According to GFN1-xTB (tight binding), Ge2Si (I-4m2) (-1% (110) biaxial strain) has a lowest zone-center optical phonon frequency (negative if imaginary) of 67.24 1/cm.